Calculated properties

At the r2SCAN level, a dilute Ca dopant in Ta [Im3̄m] (remark: it replaces Ta) shows a solution energy relative to the elemental solute of 3.31 eV, a heat of solution ΔH_sol at the solubility limit of 3.31 eV, a ΔV of 8.5 Å³ per solute atom and a maximum binding energy between the solute and a neighbouring vacancy of 0.99 eV.
At the r2SCAN level, a dilute As solute in LaRh3Si2 [Imma] (remark: it replaces Si; with a chemical potential of -2.19 eV for the replaced atom) shows a solution energy relative to the elemental solute of -1.46 eV.
According to r2SCAN, a dilute Cu solute in ε-Fe2N [P-31m] (remark: it replaces Fe; with a chemical potential of -0.04 eV for the replaced atom) has a solution energy relative to the elemental solute of 0.68 eV.
At the r2SCAN level, a dilute Al dopant in Y₅Sn₃ [P6₃/mcm] (remark: it replaces Sn; with a chemical potential of -2.31 eV for the replaced atom) shows a solution energy relative to the elemental solute of -1.04 eV.
According to r2SCAN, a dilute Mg dopant in ordered Hf₀.₂₅Ti₀.₇₅N [Pm3̄m] (remark: it replaces Ti; with a chemical potential of -2.13 eV for the replaced atom) has a solution energy relative to the elemental solute of -1.14 eV.
According to r2SCAN, a dilute Cu solute in Y5Pd2In4 [Pbam] (remark: it replaces Pd; with a chemical potential of -1.51 eV for the replaced atom) has a solution energy relative to the elemental solute of -0.04 eV.
At the r2SCAN level, dilute cobalt-site titanium (Ti(Co)) in tau-Co₂₃B₆ (remark: with a chemical potential of 0.0 eV for the replaced atom) shows a solution energy relative to the elemental solute of -2.03 eV.
At the r2SCAN level, a dilute Ta dopant in Zr₃Al₃C₅ [P6₃/mmc] (remark: it replaces Zr; with a chemical potential of -2.1 eV for the replaced atom) shows a solution energy relative to the elemental solute of -1.46 eV.
According to r2SCAN, a dilute Al dopant in SrNiSn₃ [I4mm] (remark: it replaces Sn; with a chemical potential of -0.03 eV for the replaced atom) has a solution energy relative to the elemental solute of 0.03 eV.
At the r2SCAN level, a dilute Nb solute in α-Ti [P63/mmc] (remark: it replaces Ti) shows a solution energy relative to the elemental solute of 0.35 eV, a heat of solution ΔH_sol at the solubility limit of 0.35 eV, a ΔV of 1.2 Å³ per solute atom and a maximum binding energy between the solute and a neighbouring vacancy of 0.11 eV.
At the r2SCAN level, a dilute Mn dopant in Pt₂Sn₃ [P6₃/mmc] (remark: it replaces Sn; with a chemical potential of -0.13 eV for the replaced atom) shows a solution energy relative to the elemental solute of -0.28 eV.
According to r2SCAN, a dilute La dopant in Ti₇TaC₈ [Fm3̄m] (remark: it replaces Ti; with a chemical potential of -1.97 eV for the replaced atom) has a solution energy relative to the elemental solute of 4.99 eV.
According to r2SCAN, a dilute S dopant in La₂BiO₂ [I4/mmm] (remark: it replaces Bi; with a chemical potential of -1.52 eV for the replaced atom) has a solution energy relative to the elemental solute of -2.79 eV.
According to r2SCAN, a dilute Ga dopant in SrRuO₃ [I4/mcm] (remark: it replaces Ru; with a chemical potential of -1.12 eV for the replaced atom) has a solution energy relative to the elemental solute of -3.61 eV.
According to r2SCAN, a dilute Si solute in beta-V2N [P-31m] (remark: it replaces V; with a chemical potential of -0.57 eV for the replaced atom) has a solution energy relative to the elemental solute of 2.15 eV.
According to r2SCAN, a dilute Al solute in Ba2ZrRuO6 [Fm-3m] (remark: it replaces Ru; with a chemical potential of -1.92 eV for the replaced atom) has a solution energy relative to the elemental solute of -6.97 eV.